{"formula": "hexagonal beryllium telluride(11-21) surface", "sg": "P63mc, #186", "xc": "r2SCAN", "remark": "may be polar", "E_surf [J m-2]": 0.54}